DFT results

At the r2SCAN level, F6NaScZn (space group R3) shows a formation enthalpy of -3.40 eV/atom. According to r2SCAN, NO2SrTa (space group Ima2) has a formation enthalpy of -2.67 eV/atom. According to PBE, La4Mn (space group P-3m1) has a formation enthalpy of 0.24 eV/atom. At the r2SCAN+D4 level, CdSeO3·H2O (space group Ama2) shows a formation enthalpy of -1.11 eV/atom. At the r2SCAN level, BeLa2O10Si3 (space group P32) shows a formation enthalpy of -3.33 eV/atom. According to r2SCAN+rVV10, NaPt (space group P63/mmc) has a formation enthalpy of -0.22 eV/atom. According to HSEsol, Cs2Pt3Se4 (space group R-3m) has a formation enthalpy of -0.88 eV/atom. At the r2SCAN level, CdF4V (space group I41md) shows a formation enthalpy of -2.73 eV/atom.